Simulation summary

Formula; Case; Method; Remark; Energy change of reaction from isolated reactants to adsorbed products [eV]; ΔEr for non-interacting reactants going to non-interacting products [eV]; E(separated products) − E(separated reactants), with the surface annealed [eV]; Energy required to desorb the gaseous product [eV]
clean Ru(0001) surface; "reaction C6H9* + H2O → hexyne + OH* at a full inhibitor layer of 3-hexyne (bound by hexyne → C6H9* + ½ H2; 3.2 per nm²), 1.57 nm² cell"; rev-vdW-DF2//r²SCAN+rVV10; r2SCAN+rVV10 missed its lab check on layers' densities and losses; -0.41; 2.01; 1.73; 2.42